Compound  System  Method  Remark  Shift of the conduction band edge on doping (aligned at the host's cores) [eV]  Spectral weight kept by the conduction band edge [%]  Share of the conduction band edge on Cd [%]  Spin splitting of the conduction band edge (minority minus majority) [eV]
GaN in the P63mc structure containing 6.1×10²⁰ cadmium impurities per cubic centimeter on 1.39% of the gallium lattice positions  periodic array of neutral dopants, at the undoped r2SCAN lattice, no spin-orbit coupling  r2SCAN  not checked against measurements; its carriers are neither clearly free nor bound  0.022  100  0.7  0.006